Compound  Space group  System  Method  Result
Cd4SSe3  Amm2  neutral S-on-Se antisite (site 1 of 2), 32-atom cell, from the pure elements  DFT (r2SCAN)  E$_{f}$ -0.10 eV
BaSrAgSbO6  I-4  -  hybrid DFT (HSE06)  bulk modulus B$_{0}$ 118 GPa
tetragonal Pd$_{5}$ScSb  P4/mmm, No. 123  neutral point defect V$_\text{Pd}$ (12-fold site), 28-atom cell, μ$_{i}$ = μ$_{i}$(pure element)  DFT (PBEsol)  E$_{f}$ 2.25 eV
monoclinic Ti$_{2}$Hf$_{3}$S$_{5}$Se$_{5}$  Cm, No. 8  atomically thin sheet, 1 ML  r2SCAN+D3(BJ)  formation energy -1.51 eV atom⁻¹